Simulation summary

We ran r2SCANh on substitutional N on the O site (site 2 of 6) in TaNbO₅ (tantalum niobium oxide) (P2/m) (1 in 20) (remark: doubtful) and found that its calculated widest gap near the Fermi level is 2.558 eV.